Calculated properties

WC-type ZrS in P-6m2 / r2SCAN+rVV10 / magnetization M 0.00 μ_B/atom
Cd5SeS4 in R3m / r2SCAN+rVV10 / magnetization M 0.00 μ_B/atom
Ni7PtGa16S32 in C2/m / r2SCAN+rVV10 / magnetization M 0.00 μ_B/atom
Ta2CS in P-3m1 / r²SCAN / magnetization M 0.00 μ_B/atom
Sr23SnW7MoO48 in P-1 / r2SCANh / magnetization M 0.00 μ_B/atom
Y4PoTe5 in Pmc21 / r2SCAN+rVV10 / magnetization M 0.00 μ_B/atom
PbSnTe2 in R-3m / r2SCAN+rVV10 / magnetization M 0.00 μ_B/atom
RhB in P-6m2 / r²SCAN / magnetization M 0.00 μ_B/atom
Ti2V10W3Ag5 in P4/nmm / r²SCAN / magnetization M 0.00 μ_B/atom
CoIr2 in R-3m / r²SCAN (remark: the magnetic order is undecided) / magnetization M 0.71 μ_B/atom
Pt2Cu3Bi2Sb4 in P-3m1 / r2SCAN+D4 / magnetization M 0.00 μ_B/atom
Cs2Cu4Te3S12 in R3 / r2SCAN+rVV10 / magnetization M 0.00 μ_B/atom